When an In atom (bonded to 4 O at 2.03 to 2.12 Å) in In-Ga-Zn oxide (amorphous, 10:1:1 metal atomic ratio) (pristine structure from quench run 6) is calculated with HSE06 on r2SCAN geometries (remark: such values missed their lab check, which had only other elements; a learned potential made the glass), the ¹¹⁵In C_Q is -246 MHz.
When N substituting for O near the a-Al2O3/a-InGaZn4O7 interface (a-InGaZn4O7 side, 1.0 Å from interface 1, local coordination 1 Al + 2 Ga + 1 Zn) is calculated with HISS (remark: one site in one model; includes a wider rearrangement of the stack; the same calculation in HSE06 missed its lab check), the U_eff = E(q+1) + E(q−1) − 2E(q) at q = +2 is 0.70 eV, the U_eff = E(q+1) + E(q−1) − 2E(q) at q = +1 is -0.39 eV and the U_eff = E(q+1) + E(q−1) − 2E(q) at q = 0 is 0.12 eV.
When La on Hf's site next to Ta on Hf's site in monoclinic HfO2 [P21/c] (charge +1, spin 1/2, about C1 symmetry, nucleus: O with 2 Hf at 2.04 to 2.09 Å, 1 O at 2.09 Å and 1 La at 2.35 Å, with the most spin) is calculated with hybrid DFT (HSE06), the atomic p spin population ρp (PAW sphere) is 0.413 electrons.
We ran HSE06 on r2SCAN geometries on a Ga atom (neighbours O at 1.80, 1.80 and 1.92 Å; nearest metal Ga at 2.80 Å; 1.65 Å from the defect) with the most spin in its sphere at an O vacancy with one H 3.6 Å away (charge 0; as H on metal; the missing O was bonded to 2 Ga and 1 Zn; the metals nearest to the vacant site are Ga at 1.6 Å, Ga at 1.8 Å, Zn at 2.1 Å, Ga at 3.2 Å and Ga at 3.3 Å) in amorphous gallium zinc oxide with an atomic Ga:Zn ratio of 2:1 (remark: a learned potential made the glass; this form is never the stable one in HSE06) and found that its s-orbital spin population in the atom's PAW sphere is 0.058 electrons, its p-electron spin moment of the atom within its PAW sphere is 0.099 electrons and its d contribution to the atomic spin moment inside the PAW sphere is 0.016 electrons.